Simulation summary

Compound, Symmetry, Functional, Computed band gap [eV]
Mg₂Ti₄CN, P-3m1, rMS-RPBEl, 0.00